{"formula": "MoSi2", "sg": "I4/mmm", "case": "Os diffusion via vacancies, occupying the Mo lattice site, associated with a missing Mo atom", "xc": "r2SCAN", "remark": "not checked against measurements; an upper bound; activation energies built on it missed their lab check", "E_m in the (001) plane [eV]": 6.37, "upper-bound activation energy for migration in three dimensions [eV]": 8.57, "E_saddle,max (solute hops) − E_min (solute–vacancy pair) [eV]": 5.67}